First-principles data

Calculations on a Ge atom (bonded to 2 Si at 2.38 to 2.39 Å and 1 Ge at 2.42 Å; 2.3 Å from the defect's centre; 7.7 Å into the Si0.75Ge0.25 from the other interface) at a Si vacancy (charge -1; spin moment 1 μB; 8.9 Å into the Si0.75Ge0.25 from the interface) in a stack of SiO<sub>2</sub>/Si<sub>0.75</sub>Ge<sub>0.25</sub>(001) stack with the Si<sub>0.75</sub>Ge<sub>0.25</sub> coherently strained to silicon with HSE06 (remark: one small model of the interface; the alloy is an ordered stand-in) yield a ground-state IAO charge of Ge of -0.10 e.
Calculations on a Ge atom (bonded to 4 Ge at 2.43 to 2.46 Å; 2.8 Å from the defect's centre; 8.0 Å into the Ge from the interface) at interstitial H (charge -1; 7.8 Å into the Ge from the interface) in a stack of GeO<sub>2</sub> on (001) germanium with HSE06 (remark: one small model of the interface) yield a ground-state IAO charge of Ge of -0.01 e.